formula, case, theory, remark, impurity–vacancy binding energy with a neighboring V_Cu (positive values mean attraction) [eV]
Y on Cu's site in amorphous Cu50Ta50, mean over sites, RPBE on r2SCAN geometries, not checked against measurements; a learned potential made the glass; some hops differ from the host atom's; only 2 sites gave a value; sites were chosen for an easy hop of the host's atom, 0.88